Computed values

GGA-PBEsol run on rhombohedral LiCuHBr (No. 160), (11-20) slab, 5.6 Å film finished: calculated E_g^dir = 2.284 eV
r²SCAN+D3(BJ) run on rhombohedral Bi2SeTe2 (No. 160), sheet, 2 layers (remark: doubtful) finished: ionization potential = 5.83 eV
LDA run on trigonal ordered In0.5Ga0.5N (No. 156), (11-20) slab, 10.1 Å film finished: ionization potential = 5.77 eV
GGA-PBE run on tetragonal LiMnAsO4 (No. 82), (100) slab, 7.5 Å film finished: calculated band gap E_g = 1.56 eV